First-principles data

compound & system & functional & remark & transition level above valence band (+2/0) [eV] & transition level below conduction band (+2/0) [eV] \\
\hline
B-type scandium(III) oxide & Al at the Sc position (AlSc), site 4i at 0.47 0 0.18 & HSE06 & further charges may be stable & 0.47 & 4.76 \\